Calculated properties

| Formula | Space group | System | Functional | Remark | Result |
|---|---|---|---|---|---|
| SiH$_{2}$I$_{2}$ on bare CoSi$_{2}$(111) terminated by a Si-Co-Si trilayer | - | coverage 0.91 per nm², intact | r²SCAN+rVV10 | at best metastable, as a reacted form is lower in r2SCAN+rVV10 | deformation energy of the surface 0.30 eV; deformation energy of the adsorbate 0.07 eV; interaction energy of the deformed adsorbate and surface -0.99 eV; nonlocal dispersion term of the adsorption energy -0.45 eV; zero-point energy change on adsorption 0.00 eV; highest harmonic wavenumber of the adsorbate 2250 cm-1 |
| reaction Ru(tmm)(CO)3(g) + 2 O3(g) → Ru(s) + 2 CO2(g) + 5 CO(g) + 3 H2(g) | - | tmm: trimethylenemethane | CCSD(T) with measured sublimation enthalpies | - | reaction enthalpy at 298 K -12.91 eV |
| aqueous cleavage of the Ga-O bond of Ga(OH)2(H2O)-OSn(OH)3 (a cluster model of an oxide of In, Ga, Zn or Sn, such as IGZO or ITO) by HF with H3O⁺ | - | 3 further explicit waters, etchant at 1 mol/L, its parts already together, a path on which the metal first binds the new group | LC-ωPBE-D3(BJ)/SMD//B3LYP-D4 | this method missed its lab check; includes the metal's uptake of water; the metal may hold too few waters; forms with a further bridge, which can be much lower, were left out | Gibbs energy of the reactant complex relative to the separated reactants (25 °C) -50.7 kJ/mol; Gibbs energy of the first transition state relative to the separated reactants (Ga-F forms and H transfer, 25 °C) -34.0 kJ/mol; Gibbs energy of the intermediate relative to the separated reactants (with the bond whole and a new group other than water on the metal, 25 °C) -78.6 kJ/mol; Gibbs energy of the second transition state relative to the separated reactants (Ga-O breaks, 25 °C) -52.6 kJ/mol; Gibbs energy of the product complex relative to the separated reactants (25 °C) -70.5 kJ/mol |
| LaPd2Si2 | I4/mmm | - | LAK | not checked against measurements | Fermi surface area summed over both spins 25.0 Å⁻²; mean Fermi velocity 7.00 ×10⁵ m/s; density of states at the Fermi level 0.425 states/(eV atom) |
| gaseous AuI⁺ | - | doublet, cation of: gold monoiodide | ωB97X-D3(BJ) | - | Au-I distance 2.503 Å |
| reaction Al(CH3CH(CH2)CH3)3(g) + Ru(EtCp)2(g) → RuAl(s) + 2 cyclo[C(CHCH3)CHCHCHCH](g) + 3/2 CH3CH(CH3)CH3(g) + 3/2 CH3C(CH2)CH3(g) + H2(g) | - | - | r²SCAN+rVV10//rev-vdW-DF2 | this method missed its lab check, putting depositions too far uphill | electronic reaction energy 1.45 eV; reaction free energy with each gas at 1 bar (200 °C) -1.98 eV; reaction free energy with each gas at 1 bar (300 °C) -2.61 eV; reaction free energy with each gas at 1 bar (400 °C) -3.24 eV |
| F/a-Al$_{2}$O$_{3}$ at 7.2 F atoms nm⁻² | - | B atom (in BCl2; bonded to 2 Cl, and to O of the surface) of reacted BCl3 (split into BCl2 (on O) and Cl (on Al)), coverage 0.90 per nm² | HSE06 ΔSCF on r²SCAN+rVV10 geometries | not checked against measurements; one small patch, and a learned potential made the glass; the surface is metastable, as it has a lower form; other products may be lower | core-level B 1s binding-energy shift (relative to B bonded to 3 Cl in gaseous BCl3) -0.73 eV |
| CrB-type vanadium monoboride | Cmcm | r2SCAN structure, axes c < a < b | HSE06 + Boltzmann transport with a constant mean free path | not checked against measurements | transverse orbital magnetoresistance Δρ/ρ (averaged over three axes, with field times mean free path at 100 T nm) 1.6 %; transverse orbital magnetoresistance Δρ/ρ (averaged over three axes, with field times mean free path at 1000 T nm) 51 %; longitudinal orbital magnetoresistance Δρ/ρ (averaged over three axes, with field times mean free path at 100 T nm) 1.1 %; longitudinal orbital magnetoresistance Δρ/ρ (averaged over three axes, with field times mean free path at 1000 T nm) 31 % |
| reaction Ir(MeCp)(chd)* → Ir(MeCp)* + chd* on Ir(111) | - | chd: 1,3-cyclohexadiene | r²SCAN+rVV10//rev-vdW-DF2 | the same calculation in rev-vdW-DF2 missed its lab check; the path may rise further; only an estimate, as no saddle converged | activation barrier from the adsorbed reactant 1.53 eV; energy of the transition state relative to the gas-phase reactant -0.04 eV |
| polar o-HfO$_{2}$ co-doped on the cation sublattice with Al (6.25%) and Nb (6.25%) | - | (001) film at 0% biaxial strain, one quasi-random Hf28Al2Nb2O64 cell | DFT (LDA) | not checked against measurements | mean static permittivity (at fixed strain) 22.0; static permittivity normal to the film (at fixed strain) 22.6; mean optical permittivity 5.21; static permittivity along the long axis a (at fixed strain) 19.1; static permittivity along b (at fixed strain) 24.3; static permittivity along the polar axis c (at fixed strain) 22.6 |
| W_4 on unpassivated Si(100) p(2×2) (buckled-dimer reconstruction) | - | lowest form found, unreacted with the surface | r²SCAN+rVV10 | this method missed its lab check; may include a change of the surface itself; an atom lies within the surface; a much lower form may have been missed; rests on an intact structure that is metastable against reacting with the surface; the flat form isn't level | binding energy per atom against isolated adatoms (positive if bound) 0.71 eV; energy to detach one atom as an isolated adatom 1.53 eV |
| polar orthorhombic Hf$_{0.5}$Zr$_{0.5}$O$_{2}$ with Ge substituting for 3.12% of the cations | - | stress-free, one quasi-random Zr16Hf15GeO64 cell | r²SCAN+rVV10 | not checked against measurements | lattice constant a 5.260 Å; lattice constant b 5.030 Å; lattice constant c 5.058 Å |